{"compound": "Al5GaPBi2Sb3", "space_group": "No. 8", "method": "SG4", "energy of formation [eV/atom]": 0.00}
{"compound": "HfTi2Mo2N5", "space_group": "No. 166", "method": "DFT-r2SCAN", "theoretical band gap [eV]": 0.00}